* EtSH adsorbed on bare α-quartz SiO2(0001), closed by siloxane bridges, coverage 0.70 per nm², intact: rev-vdW-DF2//r²SCAN+rVV10 (remark: not checked against measurements) adsorption energy, defined as E(adsorbate/surface) − E(surface) − E(free adsorbate) -0.28 eV